Computed values

With HSE06@PBE, we obtain for SnSi3C4 in P3m1 a calculated Eg (direct) of 3.585 eV.